First-principles data

Crystal; Symmetry; System; Method; Theoretical smallest direct gap [eV]
SiGe5N8; Pm; -1.5% biaxial strain in the (001) plane; PBEsol+D3(BJ); 2.642